* tetragonal Mg₂Rh₅ZnB₂ [P4/mbm, no. 127]: r2SCAN G 93 GPa, modulus of elasticity 240 GPa
* monoclinic Pb₃CdZn₂O₆(OH)₆ [P2₁/c, no. 14]: r2SCAN+rVV10 G 55 GPa, modulus of elasticity 144 GPa